Calculated properties

[r2SCAN+rVV10] HgPSe3 (C2/c), sheet, 2 layers: EA = 4.46 eV
[r2SCAN+rVV10+SOC] fluorite-type SrCl2(111), 12.0 Å film: EA = 1.69 eV
[PBEsol] pyrite-type PtP2(001), 11.4 Å film: EA = 5.20 eV
[PBE] InCr3O4Cl4, sheet (remark: doubtful): EA = 4.77 eV
[PBEsol] GeSi2N4 (P21/m), (010) surface, 5.9 Å film: EA = 4.64 eV
[HSE06@PBE] ZrPtS2Se2 (Pm), sheet, 1 layer (remark: doubtful): EA = 5.06 eV
[r2SCAN] wurtzite CdSe(10-10), 18.6 Å film: EA = 4.54 eV; vs measured: CdSe (hexagonal, P63mc): electron affinity 4.95 eV
[LDA] ScGe2SbSe5 (P3m1), sheet, 1 layer (remark: doubtful): EA = 5.66 eV
[SCAN] GaTe, sheet: EA = 4.00 eV
[optB88-vdW] GeBiSbTe4 (R3m), sheet, 2 layers (remark: doubtful): EA = 5.32 eV
[r2SCAN+D3(BJ)] Sn3SSe5 (Cm), sheet, 2 layers (remark: doubtful): EA = 5.20 eV
[HSE06@PBE] β-PbO (Pbcm), sheet, 1 layer: EA = 1.94 eV